Q: What does r2SCAN+rVV10//rev-vdW-DF2 give for the reaction Rh(EtCp)(cod)* → Rh(EtCp)* + cod* on Rh(211) precovered with 11.2 H per nm² (1.78 nm² cell, cod: 1,5-cyclooctadiene) (remark: the same calculation in rev-vdW-DF2 missed its lab check on clean surfaces' barriers; the barrier may be too high, as the path starts above the reactants' lowest state; a lower path, on which other bonds change too, may exist; the clean surface was searched harder than the layer; DFT didn't follow the whole path; the slab's lower magnetic state isn't used; the clean surface's value is doubtful; it binds differently on the clean surface)?
A: The transition-state energy relative to that on the clean surface, both referenced to the gas phase is 1.93 eV.

Task: estimate the rev-vdW-DF2 result for the reaction Ru(C2H5)Cp(CO)2* → Ru(cyclo[CCHCHCHCH])(C2H5)(CO)2* + H* on Ru(10-15) precovered with 1.8 (Cp) per nm² (1.69 nm² cell) (remark: this method missed its lab check on clean surfaces' barriers; it binds differently on the clean surface).
Answer: transition-state energy relative to that on the clean surface, both referenced to the gas phase 0.21 eV

Q: What does optB88-vdW//rev-vdW-DF2 give for the surface reaction MoOCl₄_ads → MoOCl₃_ads + Cl_ads on Mo(110) with 14.3 × 10¹⁴ cm⁻² of preadsorbed Al (1.12 nm² cell) (remark: the same calculation in rev-vdW-DF2 missed its lab check on clean surfaces' barriers; the clean surface's value is doubtful)?
A: The transition-state energy relative to that on the clean surface, both referenced to the gas phase is 1.90 eV.

Task: estimate the r2SCAN+rVV10//rev-vdW-DF2 result for the reaction Ir(C2H4)2(Cp)* → Ir(C2H4)2* + (Cp)* on Ir(111) precovered with 1.2 (Cp) per nm² (1.61 nm² cell) (remark: the same calculation in rev-vdW-DF2 missed its lab check on clean surfaces' barriers; the clean surface's value is doubtful; DFT didn't follow the whole path; it binds differently on the clean surface).
Answer: transition-state energy relative to that on the clean surface, both referenced to the gas phase 0.60 eV

Task: estimate the optB88-vdW//rev-vdW-DF2 result for the reaction Ti(N(CH3)2)2Cl2* → Ti(N(CH3)2)Cl2* + N(CH3)2* on Si-terminated C54-TiSi2(111) precovered with 5.1 I per nm² (1.36 nm² cell) (remark: the same calculation in rev-vdW-DF2 missed its lab check on clean surfaces' barriers; the surface itself rearranges; only an estimate, as no saddle converged; it binds differently on the clean surface).
Answer: transition-state energy relative to that on the clean surface, both referenced to the gas phase 1.56 eV